Calculated properties

Zr12Fe6Al17Ni (C2)
functional: DFT (r2SCAN)
remark: not the ground state
N(E) within ~0.4 eV of EF: 0.726 states/eV per atom
electron spin polarization in an energy window around EF: 2.59 %
highest spin moment of any atom: 2.613 μB

orthorhombic Ca2Ir2Al (Immm, no. 71)
functional: MS1
N(E) within ~0.4 eV of EF: 0.474 states/eV per atom

monoclinic Hf5Te8 (C2/m, no. 12)
functional: vdW-DF2
N(E) within ~0.4 eV of EF: 0.510 states/eV per atom

orthorhombic AuBiOS (Cmme, no. 67)
functional: optB86b-vdW
N(E) within ~0.4 eV of EF: 0.048 states/eV per atom

trigonal MnFe2Co4Pd2 (P3m1, no. 156)
functional: hybrid DFT (HSE06)
N(E) within ~0.4 eV of EF: 0.342 states/eV per atom
electron spin polarization in an energy window around EF: -33.74 %
highest spin moment of any atom: 3.970 μB

orthorhombic TaNbC (Pmc21, no. 26)
functional: AM05
N(E) within ~0.4 eV of EF: 0.351 states/eV per atom

Hf2CS (R3m), N substituting for S, 6.25% N
functional: hybrid DFT (HSE06)
N(E) within ~0.4 eV of EF: 0.072 states/eV per atom

monoclinic Sr10Si10O (C2/m, no. 12), Sr-site Ca (Ca(Sr)) (14-fold site), 1/20 substitution
functional: DFT (r2SCAN)
N(E) within ~0.4 eV of EF: 0.283 states/eV per atom

monoclinic CaCu4In8 (C2/m, no. 12), neutral In monovacancy (V(In)) (site 2 of 4), periodic cell with 26 atoms
functional: hybrid DFT (HSE06)
N(E) within ~0.4 eV of EF: 0.283 states/eV per atom

trigonal Ta2MoCo9 (P-3m1, no. 164)
functional: hybrid DFT (HSE06)
N(E) within ~0.4 eV of EF: 0.491 states/eV per atom

tetragonal Ni9ZnGa2 (P4/mmm, no. 123), neutral Ga on the Ni site (Ga(Ni)) (site 3 of 4), periodic cell with 48 atoms
functional: DFT-PBEsol
N(E) within ~0.4 eV of EF: 1.036 states/eV per atom
electron spin polarization in an energy window around EF: -25.38 %
total spin moment per cell: 8.514 μB
highest spin moment of any atom: 0.406 μB

tetragonal Ca4Ir (001) surface (I41/amd, no. 141), 6.1 Å thick layer
functional: DFT-PBEsol
N(E) within ~0.4 eV of EF: 0.684 states/eV per atom

tetragonal USiS (P4/nmm, no. 129), neutral S monovacancy (V(S)), periodic cell with 24 atoms
functional: BEEF-vdW
N(E) within ~0.4 eV of EF: 1.524 states/eV per atom
electron spin polarization in an energy window around EF: 66.98 %
total spin moment per cell: 17.34 μB
highest spin moment of any atom: 2.130 μB

Hf2Ta3VC6 (C2/m), neutral B interstitial, 36-atom cell
functional: DFT-PBEsol
N(E) within ~0.4 eV of EF: 0.293 states/eV per atom

monoclinic Mg2YSi2 (P2/m, no. 10), Si-site Sn (Sn(Si)), 1/12 substitution
functional: hybrid DFT (HSE06)
N(E) within ~0.4 eV of EF: 0.264 states/eV per atom

monoclinic Nb5TiC6 (C2/m, no. 12), neutral C monovacancy (V(C)) (site 2 of 2), periodic cell with 36 atoms
functional: DFT (r2SCAN)
N(E) within ~0.4 eV of EF: 0.329 states/eV per atom

B8 AlP
functional: hybrid DFT (HSE06)
N(E) within ~0.4 eV of EF: 0.115 states/eV per atom

orthorhombic SrMg4Zn (Pmma, no. 51), neutral Zn on the Mg site (Zn(Mg)) (next to 2 Zn), periodic cell with 24 atoms
functional: HLE17
N(E) within ~0.4 eV of EF: 0.504 states/eV per atom

orthorhombic FeB4 (Pnnm, no. 58)
functional: v2-sregTM
N(E) within ~0.4 eV of EF: 0.347 states/eV per atom

tetragonal Nb8NiPt3 (I4mm, no. 107)
functional: DFT (r2SCAN)
N(E) within ~0.4 eV of EF: 0.817 states/eV per atom
polycrystalline shear modulus in the Voigt-Reuss-Hill approximation: 59.57 GPa
polycrystalline Young's modulus (Hill): 162.8 GPa
excess enthalpy over a mechanical mixture of P4/nmm Nb2Pt and P4/nmm Nb2Ni: -1.322 meV atom⁻¹
Poisson's ratio (Voigt–Reuss–Hill average): 0.366
longitudinal sound velocity vl (polycrystalline): 4.976 km/s

ZrTi2N3 (P-3m1)
functional: DFT (r2SCAN)
N(E) within ~0.4 eV of EF: 0.362 states/eV per atom

cubic ZrAuZn2 (F-43m, no. 216), Zn-site Ni (Ni(Zn)) (next to 4 Au and 4 Zn), 1/16 substitution
functional: hybrid DFT (HSE06)
N(E) within ~0.4 eV of EF: 0.234 states/eV per atom

tetragonal Sr2Pd3InSn4 (P-4m2, no. 115), neutral Sn interstitial (Sn(i)), periodic cell with 30 atoms
functional: TM
N(E) within ~0.4 eV of EF: 0.367 states/eV per atom

tetragonal V2Co5Ni (I4/mmm, no. 139)
functional: DFT-PBEsol
N(E) within ~0.4 eV of EF: 0.949 states/eV per atom
electron spin polarization in an energy window around EF: -7.98 %
polycrystalline shear modulus in the Voigt-Reuss-Hill approximation: 154.6 GPa
polycrystalline Young's modulus (Hill): 387.6 GPa
highest spin moment of any atom: 0.269 μB
excess enthalpy over a mechanical mixture of Pm-3m VCo3 and Pm-3m VNi3: -4.064 meV atom⁻¹

Ti2Ag (I4/mmm)
functional: r2SCAN+SOC
N(E) within ~0.4 eV of EF: 0.723 states/eV per atom

Hf3NbCN2 (Imm2), neutral Hf vacancy (site 2 of 3), 35-atom cell
functional: r2SCAN-L
N(E) within ~0.4 eV of EF: 0.434 states/eV per atom

trigonal CaMgZn2Al2 (P-3m1, no. 164), neutral Ca on the Mg site (Ca(Mg)), periodic cell with 36 atoms
functional: DFT-PBEsol
N(E) within ~0.4 eV of EF: 0.408 states/eV per atom

monoclinic ZrTa3Pt2Ge4 (Cm, no. 8)
functional: hybrid DFT (HSE06)
N(E) within ~0.4 eV of EF: 0.281 states/eV per atom

α-Sr2VO4 (I4/mmm)
functional: v2-sregTM
N(E) within ~0.4 eV of EF: 0.282 states/eV per atom
electron spin polarization in an energy window around EF: 88.99 %
highest spin moment of any atom: 0.917 μB

CaAl3Ge (P1), neutral Al vacancy (site 2 of 3), 25-atom cell
functional: DFT (r2SCAN)
N(E) within ~0.4 eV of EF: 0.377 states/eV per atom

tetragonal CaCo4P2 (P42/mnm, no. 136)
functional: SOGGA
N(E) within ~0.4 eV of EF: 0.986 states/eV per atom

orthorhombic LaPtGe2 (Cmcm, no. 63)
functional: rev-vdW-DF2
N(E) within ~0.4 eV of EF: 0.395 states/eV per atom